First-principles data

Compound  System  Functional  Remark  Result
gaseous SeHI⁺  doublet, cation of: hydridoiodoselenium  ωB97X-D3(BJ)  -  Se–H interatomic distance 1.475 Å; Se–I interatomic distance 2.387 Å; angle between the Se–H and Se–I bonds 96 degrees
gaseous SeH(NEt2)  -  PBE0-D3(BJ)  -  r(Se-H) between the central atom and the ligand 1.487 Å; r(Se-N) between the central atom and the ligand 1.846 Å; intrinsic atomic orbital charge on the central Se 0.14 e; Bader charge of the central Se atom 0.45 e
gaseous SeH(OH)  -  PBE0-D3(BJ)  -  r(Se-H) between the central atom and the ligand 1.475 Å; r(Se-O) between the central atom and the ligand 1.800 Å; intrinsic atomic orbital charge on the central Se 0.27 e; Bader charge of the central Se atom 0.58 e
gaseous SeH(OtBu)⁺  doublet, cation of: (tert-butoxo)hydridoselenium  ωB97X-D3(BJ)  the ion is at best metastable  selenium–hydrogen distance (centre to ligand) 1.479 Å; Se–O interatomic distance 1.701 Å; angle between the Se–H and Se–O bonds 92 degrees
gaseous SeH(NHMe)  name: hydrido(methylamido)selenium  ωB97X-D3(BJ)  -  selenium–hydrogen distance (centre to ligand) 1.480 Å; Se–N interatomic distance 1.834 Å; angle between the Se–H and Se–N bonds 99 degrees
gaseous SeH(OMe)⁻  doublet, anion of: hydrido(methoxo)selenium  ωB97X-D3(BJ)  -  selenium–hydrogen distance (centre to ligand) 1.462 Å; Se–O interatomic distance 2.411 Å; angle between the Se–H and Se–O bonds 80 degrees
gaseous H2Se  name: hydrogen selenide  ωB97X-D3(BJ)  -  selenium–hydrogen distance (centre to ligand) 1.463 Å; ∠H–Se–H 92 degrees
gaseous SeHCl  name: chlorohydridoselenium  ωB97X-D3(BJ)  -  Se–H interatomic distance 1.466 Å; Se–Cl interatomic distance 2.155 Å; angle between the Se–Cl and Se–H bonds 95 degrees